Simulation summary

compound	system	method	remark	result
amorphous Si₃N₄ with 4.3×10¹⁴ cm⁻² NH₂ and 4.3×10¹⁴ cm⁻² NH	reaction N-H* + MoCl5 → N-MoCl4* + HCl at a full inhibitor layer of benzenethiol (bound by PhSH + NH2* → C6H5S* + NH3; 3.4 per nm²), less one molecule per cell,, 1.16 nm² periodic slab model	optB88-vdW//r2SCAN+rVV10	not checked against measurements; from a constrained structure, not a true saddle; its edge-sharing tetrahedra may be unusually reactive; one patch of a glass that a learned potential made; the slab has a lower form	energy of the transition state with respect to the separated reactants -0.93 eV; E_a from the adsorbed state 0.47 eV; increase in TS energy caused by the inhibitor, relative to the uninhibited surface, each at its best site 0.09 eV
W(110) (clean surface)	reaction Mo(NtBu)2(NMe2)2 → Mo(NtBu)(NMe2)2* + NtBu* (Mo(NtBu)2(NMe2)2 = bis(tert-butylimido)bis(dimethylamido)molybdenum) at a full inhibitor layer of pyridine (bound by pyridine → C5H4N* + ½ H2; 4.7 per nm²), 1.48 nm² periodic slab model	optB88-vdW//r2SCAN+rVV10	not checked against measurements; a surface atom is drawn up, over an unknown barrier; from a constrained structure, not a true saddle	energy of the transition state with respect to the separated reactants 5.03 eV; E_a from the adsorbed state 5.99 eV; increase in TS energy caused by the inhibitor, relative to the uninhibited surface, each at its best site 9.52 eV
a-SiO₂ with an OH site density of 4.1 sites/nm²	reaction [C2H3O2]* + MoCl5 → Cl* + [C2H3O2]MoCl4 at a full inhibitor layer of acetic acid (bound by AcOH + OH* → C2H3O2* + H2O; 3.4 per nm²), less one molecule per cell,, 1.45 nm² periodic slab model	optB88-vdW//r2SCAN+rVV10	not checked against measurements; an unconfirmed saddle; one patch of a glass that a learned potential made; the slab has a lower form	energy of the transition state with respect to the separated reactants 0.37 eV; E_a from the adsorbed state 1.52 eV
a-HfO₂ with an OH site density of 6.7 sites/nm²	reaction WCl5 → WCl4* + Cl*, 1.19 nm² periodic slab model	optB88-vdW//r2SCAN+rVV10	r2SCAN+rVV10 missed its lab check on barriers; a higher saddle may lie on the way; one patch of a glass that a learned potential made; other bonds change too	energy of the transition state with respect to the separated reactants -2.46 eV
Ru(0001) (clean surface)	reaction Ta(NMe2)5 → Ta(NMe2)4* + NMe2* (Ta(NMe2)5 = pentakis(dimethylamido)tantalum) at a full inhibitor layer of butanethiol (bound by BuSH → C4H9S* + ½ H2; 5.7 per nm²), 1.57 nm² periodic slab model	optB88-vdW//r2SCAN+rVV10	not checked against measurements; a surface atom is drawn up, over an unknown barrier; the top may be a constrained point on the way into the layer	energy of the transition state with respect to the separated reactants 5.87 eV; increase in TS energy caused by the inhibitor, relative to the uninhibited surface, each at its best site 7.42 eV
a-Al₂O₃ with an OH site density of 7.2 sites/nm²	reaction OH* + tBuCOOH → O2CtBu* + H2O (tBuCOOH = pivalic acid), 1.11 nm² periodic slab model	rev-vdW-DF2//r2SCAN+rVV10	r2SCAN+rVV10 missed its lab check on barriers; one patch of a glass that a learned potential made; the slab has a lower form	energy of the transition state with respect to the separated reactants -1.03 eV
hydroxylated monoclinic ZrO₂(1̄11) facet bearing 4.5 bridging OH groups per square nanometer	reaction O-[C3H9Si]* + HfCl4 → O-HfCl3* + [C3H9Si]Cl at a full inhibitor layer of (dimethylamino)trimethylsilane (bound by SiMe3(NMe2) + H* → SiC3H9* + C2H7N; 3.0 per nm²), 1.33 nm² periodic slab model	rev-vdW-DF2//r2SCAN+rVV10	not checked against measurements; the top may be a constrained point on the way into the layer	energy of the transition state with respect to the separated reactants 0.68 eV
borosilicate glass with four B to 15 Si (modelled as Si30B8O72)	reaction Si-O + H2O → Si-OH + H-O of one molecule with one Si-O bond, at one 1.62 Å bond picked for a low transition state, with the attacked Si bonded to 4 O, and the leaving O to 2 Si at an angle of 149° to the bond	r2SCAN on r2SCAN+rVV10 geometries	barely checked against measurements; the glass is a bond-switching model; probably about 0.2 eV too low, to judge by coupled cluster on molecules	E_TS (vs. free gas + empty glass) 0.81 eV; reaction barrier measured from the molecule's most stable state beside the bond 0.82 eV
clean Si(001)-2×1 with one Sb atom at the nearest top-layer site of the same type, not bonded to the site	reaction PH3(g) → PH2* + H* (dissociative adsorption) at the two atoms of one dimer (bare Si and bare Si), 2.36 nm² simulation cell	HSE06-D3(BJ)//r2SCAN+rVV10	r2SCAN+rVV10 missed its lab check on barriers	E_TS − E(separated reactants) -0.64 eV; E_a,rev 1.86 eV
TiN (100), bare	reaction Ru(EtCp)2 → C14H17Ru* + H* (by C-H scission, on the surface's metal atoms; Ru(EtCp)2 = bis(ethylcyclopentadienyl)ruthenium) at a full inhibitor layer of trimethoxy(phenyl)silane (bound by SiPh(OMe)3 → SiC8H11O2* + CH3O*; 1.1 per nm²), less one molecule per cell,, 1.78 nm² periodic slab model	optB88-vdW//r2SCAN+rVV10	not checked against measurements; from a constrained structure, not a true saddle; other bonds change too	energy of the transition state with respect to the separated reactants -0.16 eV; E_a from the adsorbed state 1.20 eV; increase in TS energy caused by the inhibitor, relative to the uninhibited surface, each at its best site -0.37 eV
non-crystalline Hf₂Si₂O₅N₂	reaction Si-N + H2O → Si-OH + H-N of one molecule with one Si-N bond, mean from a sample of 3 typical bonds	r2SCAN on r2SCAN+rVV10 geometries	barely checked against measurements; a learned potential made the glass; probably about 0.2 eV too low, to judge by coupled cluster on molecules; the search is unsure in glasses with a metal; many such bonds gave no path; at some sites the attacked bond doesn't fully break; at some sites a higher saddle may lie on the way	E_TS (vs. free gas + empty glass) 1.84 eV
Cu(111) (clean surface)	reaction Hf(OtBu)4 → C16H35HfO4* + H* (by C-H scission; Hf(OtBu)4 = tetrakis(tert-butoxo)hafnium) at a full inhibitor layer of ethanol (bound by EtOH → C2H5O* + ½ H2; 4.7 per nm²), less one molecule per cell,, 1.48 nm² periodic slab model	rev-vdW-DF2//r2SCAN+rVV10	not checked against measurements; the inhibitors move aside, over an unknown barrier	energy of the transition state with respect to the separated reactants 1.00 eV; E_a from the adsorbed state 1.77 eV; increase in TS energy caused by the inhibitor, relative to the uninhibited surface, each at its best site 0.53 eV; reaction energy before product desorption, relative to the separated reactants 0.36 eV